Computed values

optB86b-vdW gives a 5-layer stack of WS2 in AbA BaB CbC BcB CbC stacking (sites lettered from the bottom, anions in capitals) (remark: not checked against measurements) a spacing between the facing atomic planes of layers 1 and 2 (from the bottom) of 3.076 Å, a spacing between the facing atomic planes of layers 2 and 3 (from the bottom) of 3.067 Å, a spacing between the facing atomic planes of layers 3 and 4 (from the bottom) of 3.076 Å and a spacing between the facing atomic planes of layers 4 and 5 (from the bottom) of 3.076 Å.
rev-vdW-DF2 gives a vdW stack of 4 MoSe₂ monolayers in AbA/BcB/AbA/BaB registry (sites lettered from the bottom, anions in capitals) (remark: not checked against measurements) a spacing between the facing atomic planes of layers 1 and 2 (from the bottom) of 3.153 Å, a spacing between the facing atomic planes of layers 2 and 3 (from the bottom) of 3.155 Å and a spacing between the facing atomic planes of layers 3 and 4 (from the bottom) of 3.162 Å.